PBEsol run on TaWS4, isolated sheet, -1.5% equibiaxial in-plane strain finished: work function = 5.83 eV
PBEsol run on ordered Sn0.5Si0.5Se2, isolated sheet finished: work function = 5.53 eV
PBE run on NbMoTe4, isolated sheet, -0.5% equibiaxial in-plane strain finished: work function = 4.77 eV
PBE run on HfTaTe4, isolated sheet finished: work function = 4.45 eV